Computed values

[HSE06 on r2SCAN geometries] a-InGaZnO4 at a low density of 5.53 g/cm³, Ga atom (bonded to 4 O; 3.66 Å from the defect) at an O vacancy (charge +2; the missing O was bonded to 1 In, 2 Ga and 1 Zn; nearest metals Ga at 2.1 Å, Ga at 2.2 Å, In at 2.5 Å, Zn at 2.8 Å and Ga at 3.7 Å) (remark: such values missed their lab check; a learned potential made the glass; the sign means little, as η is near 1): ⁷¹Ga NMR quadrupolar coupling parameter C_Q = -20.1 MHz
[DFT (r2SCAN)] amorphous mixed oxide of indium, gallium and zinc in the atomic proportions 5:1:6, Ga atom (bonded to 4 O; 3.94 Å from the defect) at an O vacancy holding one H (charge -1; as H on metal; the missing O was bonded to 2 In and 2 Zn; nearest metals Zn at 2.0 Å, Zn at 2.1 Å, In at 2.1 Å, In at 2.3 Å and In at 3.7 Å) (remark: such values missed their lab check; a learned potential made the glass; metals trap two of the electrons, and in HSE06 such forms are almost never as stable as charge +1; includes a lasting rearrangement of the glass): ⁷¹Ga NMR quadrupolar coupling parameter C_Q = 13.2 MHz, asymmetry parameter η of the electric field gradient tensor = 0.43
[DFT (r2SCAN)] amorphous In-Ga oxide (In:Ga = 1:1), Ga atom (bonded to 4 O at 1.82 to 1.92 Å), defect-free, quenched sample 4 (remark: such values missed their lab check; a learned potential made the glass): ⁷¹Ga NMR quadrupolar coupling parameter C_Q = -11.2 MHz, asymmetry parameter η of the electric field gradient tensor = 0.87
[HSE06 on r2SCAN geometries] amorphous mixed oxide of indium, gallium and zinc in the atomic proportions 1:2:1, Ga atom (bonded to 4 O; 3.97 Å from the defect) at an O vacancy holding one H (charge -1; as H on metal; the missing O was bonded to 3 In and 1 Ga; nearest metals Ga at 2.3 Å, In at 2.3 Å, In at 2.4 Å, In at 2.5 Å and Zn at 3.1 Å) (remark: such values missed their lab check; a learned potential made the glass; it may ionize in a larger cell; metals trap two of the electrons, and in HSE06 such forms are almost never as stable as charge +1; includes a lasting rearrangement of the glass; the sign means little, as η is near 1): ⁷¹Ga NMR quadrupolar coupling parameter C_Q = 13.3 MHz
[HSE06 on r2SCAN geometries] Ga2O3 (amorphous), Ga atom (neighbours O at 1.81, 1.84, 1.85 and 1.91 Å; nearest metal Ga at 3.12 Å; 2.4 Å from the defect) at interstitial H (charge +1; as a hydroxyl; nearest metals Ga at 2.3 Å, Ga at 2.4 Å, Ga at 2.4 Å, Ga at 2.8 Å and Ga at 3.0 Å) (remark: such values missed their lab check; a learned potential made the glass): ⁷¹Ga NMR quadrupolar coupling parameter C_Q = 15.8 MHz, asymmetry parameter η of the electric field gradient tensor = 0.65
[LAK on r2SCAN geometries] amorphous mixed oxide of indium, gallium and zinc in the atomic proportions 3:1:1, Ga atom (bonded to 4 O; 3.34 Å from the defect) at an O vacancy holding one H (charge -1; as H on metal; the missing O was bonded to 3 In; nearest metals In at 1.8 Å, In at 1.9 Å, In at 2.1 Å, Ga at 3.5 Å and In at 3.7 Å) (remark: such values missed their lab check; a learned potential made the glass; it may ionize in a larger cell; metals trap two of the electrons, and in HSE06 such forms are almost never as stable as charge +1): ⁷¹Ga NMR quadrupolar coupling parameter C_Q = 20.1 MHz
[HSE06 on r2SCAN geometries] amorphous mixed oxide of indium, gallium and zinc in the atomic proportions 4:2:3, Ga atom (bonded to 4 O; 3.88 Å from the defect) at interstitial H (charge +1; as a hydroxyl; nearest metals Zn at 2.3 Å, Zn at 2.4 Å, Zn at 2.8 Å, In at 2.9 Å and Zn at 2.9 Å) (remark: such values missed their lab check; a learned potential made the glass; the sign means little, as η is near 1): ⁷¹Ga NMR quadrupolar coupling parameter C_Q = 10.6 MHz
[DFT (r2SCAN)] amorphous gallium zinc oxide with an atomic Ga:Zn ratio of 1:1, Ga atom (bonded to 4 O; 3.54 Å from the defect) at interstitial H (charge +1; as a hydroxyl; nearest metals Ga at 2.4 Å, Ga at 2.5 Å, Ga at 2.5 Å, Zn at 2.6 Å and Zn at 2.7 Å) (remark: such values missed their lab check; a learned potential made the glass): ⁷¹Ga NMR quadrupolar coupling parameter C_Q = -11.2 MHz, asymmetry parameter η of the electric field gradient tensor = 0.89
[DFT (r2SCAN)] amorphous In-Ga-Zn oxide (In:Ga:Zn = 1:3:2), Ga atom (bonded to 4 O; 3.47 Å from the defect) at an O vacancy (charge 0; the missing O was bonded to 3 Ga; nearest metals Ga at 1.4 Å, Ga at 1.7 Å, Ga at 2.1 Å, Ga at 3.5 Å and Ga at 3.5 Å) (remark: such values missed their lab check; a learned potential made the glass): ⁷¹Ga NMR quadrupolar coupling parameter C_Q = -7.6 MHz, asymmetry parameter η of the electric field gradient tensor = 0.43
[r2SCAN with semicore states] amorphous gallium zinc oxide with an atomic Ga:Zn ratio of 5:1, Ga atom (bonded to 4 O at 1.81 to 1.86 Å), defect-free, melt-quenched sample 2 (remark: such values missed their lab check; a learned potential made the glass): ⁷¹Ga NMR quadrupolar coupling parameter C_Q = -17.9 MHz
[r2SCAN with semicore states] amorphous mixed oxide of indium, gallium and zinc in the atomic proportions 1:4:1, Ga atom (bonded to 4 O at 1.81 to 1.94 Å), defect-free, melt-quenched sample 2 (remark: such values missed their lab check; a learned potential made the glass): ⁷¹Ga NMR quadrupolar coupling parameter C_Q = -29.6 MHz
[LAK on r2SCAN geometries] amorphous mixed oxide of indium, gallium and zinc in the atomic proportions 5:1:3, Ga atom (bonded to 4 O; 3.48 Å from the defect) at an O vacancy holding one H (charge -1; as H on metal; the missing O was bonded to 1 Ga and 2 Zn; nearest metals Zn at 2.0 Å, Zn at 2.0 Å, Ga at 2.1 Å, In at 2.6 Å and Ga at 3.3 Å) (remark: such values missed their lab check; a learned potential made the glass; metals trap two of the electrons, and in HSE06 such forms are almost never as stable as charge +1): ⁷¹Ga NMR quadrupolar coupling parameter C_Q = 17.2 MHz
[HSE06 on r2SCAN geometries] amorphous mixed oxide of indium, gallium and zinc in the atomic proportions 2:2:1, Ga atom (bonded to 4 O; 3.04 Å from the defect) at interstitial H (charge -1; as H on metal; nearest metals Ga at 1.8 Å, In at 2.0 Å, In at 2.7 Å, In at 3.0 Å and Ga at 3.0 Å) (remark: such values missed their lab check; a learned potential made the glass; usually not the lowest form at this charge; the sign means little, as η is near 1): ⁷¹Ga NMR quadrupolar coupling parameter C_Q = -14.4 MHz
[DFT (r2SCAN)] amorphous mixed oxide of indium, gallium and zinc in the atomic proportions 1:1:2, Ga atom (bonded to 4 O at 1.81 to 1.88 Å), defect-free, melt-quenched sample 2 (remark: such values missed their lab check; a learned potential made the glass): ⁷¹Ga NMR quadrupolar coupling parameter C_Q = -17.7 MHz, asymmetry parameter η of the electric field gradient tensor = 0.32
[HSE06 on r2SCAN geometries] amorphous mixed oxide of indium, gallium and zinc in the atomic proportions 2:1:1, Ga atom (neighbours O at 1.81, 1.90 and 1.96 Å; H at 1.62 Å; nearest metal In at 2.99 Å; 1.62 Å from the defect) at an O vacancy holding one H (charge +1; as H on metal; the missing O was bonded to 1 In and 2 Ga; nearest metals Ga at 1.8 Å, In at 2.0 Å, Ga at 2.7 Å, Zn at 3.2 Å and In at 3.3 Å) (remark: such values missed their lab check; a learned potential made the glass): ⁷¹Ga NMR quadrupolar coupling parameter C_Q = -27.5 MHz, asymmetry parameter η of the electric field gradient tensor = 0.50
[LAK on r2SCAN geometries] amorphous mixed oxide of indium, gallium and zinc in the atomic proportions 1:1:4, Ga atom (bonded to 4 O; 3.65 Å from the defect) at an O vacancy (charge +2; the missing O was bonded to 1 In and 3 Zn; nearest metals Zn at 1.9 Å, Zn at 2.1 Å, In at 2.2 Å, Zn at 2.5 Å and Zn at 3.6 Å) (remark: such values missed their lab check; a learned potential made the glass): ⁷¹Ga NMR quadrupolar coupling parameter C_Q = -13.4 MHz
[r2SCAN with semicore states] amorphous In-Ga-Zn oxide (In:Ga:Zn = 3:1:2), Ga atom (bonded to 4 O at 1.81 to 1.90 Å), defect-free, quenched sample 5 (remark: such values missed their lab check; a learned potential made the glass): ⁷¹Ga NMR quadrupolar coupling parameter C_Q = -14.2 MHz
[DFT (r2SCAN)] amorphous gallium zinc oxide with an atomic Ga:Zn ratio of 1:5, Ga atom (neighbours O at 1.82, 1.84, 1.88 and 1.89 Å; nearest metal Zn at 3.05 Å; 2.28 Å from the defect) at interstitial H (charge +1; as a hydroxyl; nearest metals Ga at 2.3 Å, Zn at 2.6 Å, Ga at 2.7 Å, Zn at 2.9 Å and Zn at 3.1 Å) (remark: such values missed their lab check; a learned potential made the glass): ⁷¹Ga NMR quadrupolar coupling parameter C_Q = 17.7 MHz, asymmetry parameter η of the electric field gradient tensor = 0.41
[LAK on r2SCAN geometries] amorphous In-Ga oxide (In:Ga = 3:1), Ga atom (with a share of the trapped electrons; neighbours O at 1.91, 1.94 and 2.02 Å; nearest metal In at 2.91 Å; 1.58 Å from the defect) at an O vacancy (charge 0; the missing O was bonded to 2 In and 1 Ga; nearest metals Ga at 1.6 Å, In at 2.2 Å, In at 2.6 Å, Ga at 3.0 Å and In at 3.6 Å) (remark: such values missed their lab check; a learned potential made the glass): ⁷¹Ga NMR quadrupolar coupling parameter C_Q = -21.2 MHz, asymmetry parameter η of the electric field gradient tensor = 0.76
[LAK on r2SCAN geometries] amorphous In-Ga-Zn oxide (In:Ga:Zn = 3:2:1), Ga atom (neighbours O at 1.87, 1.91, 1.93 and 2.31 Å; H at 1.56 Å; nearest metal Ga at 2.97 Å; 1.56 Å from the defect) at interstitial H (charge -1; as H on metal; nearest metals Ga at 1.6 Å, In at 2.5 Å, In at 2.7 Å, Ga at 3.2 Å and Ga at 3.3 Å) (remark: such values missed their lab check; a learned potential made the glass; usually not the lowest form at this charge; includes a lasting rearrangement of the glass): ⁷¹Ga NMR quadrupolar coupling parameter C_Q = -20.7 MHz, asymmetry parameter η of the electric field gradient tensor = 0.84
[DFT (r2SCAN)] amorphous mixed oxide of indium, gallium and zinc in the atomic proportions 2:3:1, Ga atom (bonded to 4 O; 3.56 Å from the defect) at interstitial H (charge -1; as H on metal; nearest metals Zn at 1.6 Å, Ga at 2.6 Å, Ga at 2.7 Å, Ga at 3.1 Å and Ga at 3.1 Å) (remark: such values missed their lab check; a learned potential made the glass; usually not the lowest form at this charge): ⁷¹Ga NMR quadrupolar coupling parameter C_Q = -19.8 MHz, asymmetry parameter η of the electric field gradient tensor = 0.16
[r2SCAN with semicore states] amorphous Ga-Zn oxide (Ga:Zn = 1:2), Ga atom (bonded to 4 O at 1.80 to 1.88 Å), defect-free, quenched sample 2 (remark: such values missed their lab check; a learned potential made the glass): ⁷¹Ga NMR quadrupolar coupling parameter C_Q = -16.5 MHz
[r2SCAN with semicore states] amorphous mixed oxide of indium, gallium and zinc in the atomic proportions 1:3:6, Ga atom (bonded to 4 O at 1.81 to 1.87 Å), defect-free, melt-quenched sample 4 (remark: such values missed their lab check; a learned potential made the glass): ⁷¹Ga NMR quadrupolar coupling parameter C_Q = 7.0 MHz
[LAK on r2SCAN geometries] amorphous indium gallium oxide with an atomic In:Ga ratio of 1:2, Ga atom (bonded to 5 O; 2.61 Å from the defect) at an O vacancy (charge +2; the missing O was bonded to 1 In and 2 Ga; nearest metals Ga at 2.1 Å, In at 2.1 Å, Ga at 2.2 Å, Ga at 2.6 Å and Ga at 3.4 Å) (remark: such values missed their lab check; a learned potential made the glass; includes a lasting rearrangement of the glass; the sign means little, as η is near 1): ⁷¹Ga NMR quadrupolar coupling parameter C_Q = -6.1 MHz